First-principles data

At the r²SCAN+rVV10 level, Y2SnP (R-3m) shows a product of resistivity and electron mean free path along the least favourable axis of 48.6 ×10⁻¹⁶ Ω m². At the r²SCAN+U level, In3VF6 (Pnnm) shows a V/N of 18.3 Å³ per atom. According to DFT-r2SCAN, cadmium selenite (CdSeO3) (Pnma) has a ⟨V_Bader⟩(Cd) of 14.5 Å³, a ⟨V_Bader⟩(Se) of 13.3 Å³ and a ⟨V_Bader⟩(O) of 13.4 Å³. At the r²SCAN+rVV10 level, C8H12NNaO10 (P-1) shows a mean atoms-in-molecules (AIM) charge on Na of 0.90 e, a mean atoms-in-molecules (AIM) charge on C of 0.47 e, a mean atoms-in-molecules (AIM) charge on O of -1.11 e, a mean atoms-in-molecules (AIM) charge on N of 0.36 e and a mean atoms-in-molecules (AIM) charge on H of 0.50 e. At the DFT-r2SCAN level, Y2In3 (Cmce) shows a real part ε1 of the complex permittivity for 633 nm light of 1.2 and an ε2 at 633 nm of 16. At the DFT-r2SCAN level, Sr5PbO6 (C2/m) shows an electron effective mass along [101] of 0.91 m₀, an electron effective mass along [10−1] of 0.97 m₀ and an electron effective mass along b of 1.0 m₀. According to r²SCAN+U, Ca3Co2Te2O12 (P1) has a calculated Eg of 1.67 eV. According to DFT-r2SCAN, Ni2PtGe (Cmcm) has a mean atoms-in-molecules (AIM) charge on Ni of 0.09 e, a mean atoms-in-molecules (AIM) charge on Pt of -0.54 e and a mean atoms-in-molecules (AIM) charge on Ge of 0.37 e. At the DFT-r2SCAN level, Nb2Ru3Sn2 (R3m) shows a splitting of the top two valence bands of 0.00 eV. At the r²SCAN+U level, MgTiV(PO4)3 (Cc) shows a site-projected magnetic moment of V of 1.49 Bohr magnetons. According to DFT-HSE06, C8H14Cu2N6O5 (C2/c) has a maximum absolute site-projected moment within Cu spheres of 0.69 Bohr magnetons. According to r²SCAN+rVV10, Ba2GeTe5 (Cm) has an electron effective mass along b of 0.26 m₀, an effective electron mass at 3° to the ab-plane normal of 0.27 m₀ and an effective mass mn* for electrons 3° away from the a axis of 0.81 m₀.